DFT results

Crystal & Method & Remark & Result \\
\hline
gas-phase addition of HCHO to MoO$_{2}$Cl$_{2}$ to form Mo(HCOO)(OH)Cl$_{2}$ & r2SCAN-D4//ωB97X-D3(BJ) & not checked against measurements & transition-state enthalpy at 298 K (relative to the separated reactants, triplet path, step 2 of 2) 210.4 kJ/mol \\
gas-phase ligand exchange NiCp2 + Al(CH3)3 → Ni(CH3)Cp + Al(CH3)2Cp & r2SCAN-D4//ωB97X-D3(BJ) & not checked against measurements; one step's saddle wasn't found in DFT & transition-state enthalpy at 298 K (relative to the separated reactants, triplet path, step 1 of 2) 25.3 kJ/mol \\